DFT results

DD-PBE0 on r2SCAN geometries gives an interstitial Co atom in fluorinated silicate glass (SiOF) containing 7% F (q = 0, mean over supercells) (remark: not checked against measurements; the glass is a bond-switching model; an electronic state is unsure) an energy barrier to migrate 10 Å from the most stable site of 1.55 eV.
HSE06-D3(BJ)//r2SCAN+rVV10 predicts that the etch step *Mg + *OH + HCl(g) → *Mg-Cl + H2O(g) (HCl turning OH into H2O; once the site has reacted with 1 HCl) on MgO(100) (clean surface) (1.41 nm² surface cell) (remark: not checked against measurements) has an E(TS) − E(adsorbed reactants) of 1.04 eV, a TS energy relative to isolated reactants of 0.27 eV and an overall reaction barrier, taken as the greatest climb from any state to a later one on the energy profile including desorption of 1.19 eV.
DFT (PBEsol) predicts that the band of the Sb-H stretch of SbH2 bonded to Ge (2 modes per cell) at the reacting site after the step SbH3(g) → SbH2* + H* (at the two atoms of one dimer (bare Ge and bare Ge)) on (2×1) Si(001) with H termination everywhere else (cell area 2.4 nm²) (remark: the product may have lower forms) has a harmonic band position averaged over modes with intensities as weights of 1874 1/cm.
harmonic transition-state theory on r2SCAN+rVV10//rev-vdW-DF2 predicts that the surface reaction Ti(NH2)Cl4* + H* ⟶ Ti(NH2)Cl3* + HCl* on the N/Ti-terminated TiN(100) slab (remark: the same calculation in rev-vdW-DF2 missed its lab check on barriers; only an estimate, as no saddle converged; a reactant or product has no intact minimum) has a log10 of the forward rate constant in s⁻¹ at 200 °C, per site at unit coverages of -6.3, a log10 of the forward rate constant in s⁻¹ at 300 °C, per site at unit coverages of -2.8 and a log10 of the forward rate constant in s⁻¹ at 400 °C, per site at unit coverages of -0.4.
DFT (PBEsol) gives the band of the up-and-down vibration of H bonded to three Ru (one mode per cell) at the reacting site after the step aniline → NHPh* + H* (aniline dissociates at a bond to H) on clean Ru(0001) (cell area 1.0 nm²) (remark: such values missed their lab check in r2SCAN+rVV10; the product may have lower forms) a harmonic wavenumber of 1150 1/cm.
r2SCAN ΔSCF gives an In atom (with a share of the trapped electrons; neighbours O at 2.10, 2.16, 2.16, 2.18 and 2.52 Å; nearest metal Ga at 3.19 Å; 2.14 Å from the defect) at an O vacancy (charge 0; the missing O was bonded to 3 In and 1 Ga; nearest metals In at 2.1 Å, In at 2.1 Å, Ga at 2.2 Å, In at 2.4 Å and In at 2.6 Å) in amorphous mixed oxide of indium, gallium and zinc in the atomic proportions 3:1:1 (remark: not checked against measurements; a learned potential made the glass; it may ionize in a larger cell) an In 3d chemical shift in binding energy, referenced to the average of all In sites in the defect-free film of -0.42 eV.
rev-vdW-DF2 predicts that the CH3CH* → CH3* + CH* reaction on silicon-terminated MnP-type RhSi(011) (axes b < a < c) has a transition-state C–C bond length for the bond being broken of 2.00 Å, a TS imaginary mode frequency with a frozen slab (absolute value) of 462 1/cm, a q_Bader(ads) at the TS of -0.79 e and a zero-point vibrational energy correction to the forward reaction barrier of -0.11 eV.
ωB97M-V//ωB97X-D3(BJ) gives gaseous FeCpMe(CO) (name: carbonyl(cyclopentadienyl)(methyl)iron) (remark: a ground state's spin is unsure) a ΔE_relax (cation, neutral geometry → cation geometry) of -0.31 eV.
r2SCAN+rVV10 gives charge-compensated Y-doped tetragonal HfO2 (P42/nmc) with Y on 18.8% of cation sites and vacancies on 4.69% of O sites (0 GPa, Hf26Y6O61 quasirandom supercell, single configuration) (remark: the tetragonal cell is distorted, and is tetragonal only on average; nearer to cubic than to tetragonal) a volume/cation of 33.55 Å³.
rev-vdW-DF2 predicts that scission of surface-bound CH3NH2 into surface-bound CH3 and NH2 on the Al termination of θ-CuAl2(001) has a length of the breaking C-N bond in the transition state of 2.21 Å, a TS imaginary mode frequency with a frozen slab (absolute value) of 531 1/cm, a q_Bader(ads) at the TS of -0.62 e and a zero-point vibrational energy correction to the forward reaction barrier of -0.18 eV.
ωB97X-D3(BJ) gives the reactant complex of the gas-phase protolysis Rh(Me-amd)(CO)2 + HCl → RhCl(CO)2 + HMe-amd (singlet; HMe-amd: N,N'-dimethylacetamidine, Me-amd: N,N'-dimethylacetamidinate) a H–N distance (bond formed in the reaction) of 1.72 Å and a MBO(H–N) for the bond formed during the reaction of 0.06.
transition-state theory on optB88-vdW//r2SCAN+rVV10 gives the reaction [C6H5N]H* + Hf(NMe2)4 → [C6H5N]Hf(NMe2)3* + HNMe2 (Hf(NMe2)4 = tetrakis(dimethylamido)hafnium) at a full inhibitor layer of aniline (bound by aniline + OH* → C6H6N* + H2O; 2.7 per nm²), less one molecule per cell, on a-MoO3 with 4.1 OH/nm² (Mo native oxide model) (lateral cell area 1.46 nm², under 10 Pa of gas) (remark: not checked against measurements; a higher saddle may lie on the way; a structure isn't fully relaxed; from a constrained structure, not a true saddle; its electronic state is in doubt; one patch of a glass that a learned potential made; with estimated vibrations) a log10(r_net / s⁻¹) per site at 150 °C, competing reactions neglected of -0.9, a log10(r_net / s⁻¹) per site at 250 °C, competing reactions neglected of 1.8 and a log10(r_net / s⁻¹) per site at 350 °C, competing reactions neglected of 1.9.